L21 Ru2FeSi; SevenNet-l3i5 (machine-learned potential); E_f -0.39 eV per atom